DFT results

Formula	Functional	Shortest W_ads–W_surf distance [angstrom]	Shortest O-W distance (adsorbate O, surface W) [angstrom]	Adsorbate W–F bond length [angstrom]	Adsorbate W–O bond length [angstrom]
WO2F2/W(110)	rev-vdW-DF2	2.60	2.12	1.88	2.08